Simulation summary

| crystal | case | theory | remark | result |
|---|---|---|---|---|
| monoclinic (P21/c) HfO2 with Er on 6.25% of the cation sites and compensating vacancies on 1.56% of the O sites | clamped to the polar phase's (111) plane at 0% biaxial strain, in its own lowest orientation, one quasi-random Hf30Er2O63 cell | r2SCAN+rVV10 | the monoclinic phase is strongly distorted | volume per cation site 35.15 Å3; mean in-plane stress (tensile positive) 3.3 GPa |
| Y-doped ferroelectric orthorhombic ZrO2 (Pca2_1, 12.5% of cation sites) with charge-compensating vacancies on 3.12% of the O sites and the dopants successively filling adjacent cation planes perpendicular to the a axis | shift-across path via Pbcm (O crosses the cation planes), homogeneous reversal, Zr28Y4O62 cell, zero stress | r2SCAN+rVV10 | the polar phase is strongly distorted; includes an atom's hop to another site | volume per cation at the transition state 33.94 Å3; calculated band-gap energy (at the transition state) 3.9 eV |
| layered hexagonal (held flat) GaN with Ge on 12.5% of the cation sites and compensating vacancies on 4.17% of the cation sites | stress-free, one quasi-random Ga40Ge6N48 cell | r2SCAN+rVV10 | - | volume per cation site 22.01 Å3; ratio of the c to the a lattice parameter 1.432 |
| tetragonal (P42/nmc) Hf0.5Zr0.5O2 co-doped with 3.12 at.% Gd and 3.12 at.% Ta (cation basis) | fully relaxed, single Hf15Zr15GdTaO64 SQS | r2SCAN+rVV10 | - | volume per cation site 33.46 Å3 |
| Hf0.5Zr0.5O2:Dy (Pca2₁, 6.25% cation-site substitution, 1.56% of O sites vacant for charge balance) | stress-free, one Hf15Zr15Dy2O63 SQS, homogeneous ferroelectric reversal along the tetragonal-mediated path | r2SCAN+rVV10 | 4f levels left out | volume per cation at the transition state 33.86 Å3; calculated band-gap energy (at the transition state) 4.2 eV |
| ZrO2:Al (Pca2₁, 6.25% cation-site substitution, 1.56% of O sites vacant for charge balance) | (001) film, biaxial strain ε = -1%, one quasi-random cation arrangement in a Zr30Al2O63 cell | r2SCAN+rVV10 | - | volume per cation site 33.13 Å3; mean polar off-site displacement of the anion sublattice from fluorite 0.236 Å; mean in-plane stress (tensile positive) -4.2 GPa |
| polar o-Hf0.5Zr0.5O2 co-doped with cation-site Ga (3.12%) and anion-site F (1.56%) | fully relaxed, single Zr16Hf15GaO63F SQS | r2SCAN+rVV10 | - | volume per cation site 33.47 Å3; mean polar off-site displacement of the anion sublattice from fluorite 0.274 Å |
| wurtzite Ga0.75Sc0.25N with 16.7% Y on the cation sublattice | fully relaxed, one Ga28Sc12Y8N48 SQS, lowest unconstrained polarization switching pathway found for 48 f.u. | r2SCAN+rVV10 | - | volume per cation at the transition state 26.15 Å3; c/a ratio at the saddle point 1.510; calculated band-gap energy (at the transition state) 2.3 eV |
| ZrO2:Sc (Pca2₁, 6.25% cation-site substitution, 1.56% of O sites vacant for charge balance) | biaxially strained (-3%) (001) film, single Zr30Sc2O63 SQS, coherent polarization reversal, O-crossing path through Pbcm (cation planes traversed) | r2SCAN+rVV10 | - | volume per cation at the transition state 32.53 Å3; calculated band-gap energy (at the transition state) 3.5 eV |
| Ce-doped polar orthorhombic ZrO2 (Pca2₁) with Ce on 6.25% of cation sites | (001) film under -1% biaxial strain, one quasirandom Zr30Ce2O64 supercell, lowest of the unconstrained polarization-reversal paths found, 32 f.u. reversed | r2SCAN+rVV10 | - | volume per cation at the transition state 33.97 Å3; calculated band-gap energy (at the transition state) 2.6 eV |
| wurtzite AlN with Zn on 16.7% of the cation sites and Zr on 16.7% of the cation sites | (0001) film at -1% biaxial strain, one quasi-random Al32Zn8Zr8N48 cell | r2SCAN+rVV10 | - | volume per cation site 22.48 Å3; ratio of the c to the a lattice parameter 1.602; average internal parameter u 0.3833; mean in-plane stress (tensile positive) -3.5 GPa |
| tetragonal ZrO2:Ge (P42/nmc, Ge at 6.25% of cations) | polar-phase (111) in-plane lattice, ε_∥ = +2%, this phase in its lowest-energy epitaxial orientation, single quasirandom Zr30Ge2O64 supercell | r2SCAN+rVV10 | the tetragonal cell is distorted, and is tetragonal only on average | volume per cation site 34.16 Å3; mean in-plane stress (tensile positive) 3.2 GPa |